- InGaZnO₄ in the amorphous state, O atom (bonded to 3 In and 1 Zn at 2.07 to 2.17 Å), defect-free quenched configuration #7: LAK on r²SCAN geometries (remark: such values missed their lab check; a learned potential made the glass) C_Q (e²qQ/h) of ¹⁷O -1.79 MHz